Simulation summary

Calculations on a gain peak (mostly the O-H stretch of weakly hydrogen-bonded OH bonded to Si; the lower in wavenumber of 2 such) in the infrared difference spectrum (after less before, reacting groups only, field normal to the surface, 20 cm-1 line width) of the step Hf-O-H* + HfCl4 → Hf-O-HfCl3* + HCl (earlier: HfCl4 binds at O-H and loses Cl as HCl, then H2O replaces the grafted group's Cl with OH, releasing HCl (three times)) on α-cristobalite SiO2(101) with 4.9 single silanols per nm² (1.6 nm² cell) with r2SCAN+rVV10 (remark: not checked against measurements; the product may have lower forms) yield an increase in infrared intensity per cell (equivalent single line of the same height) of 160 km/mol.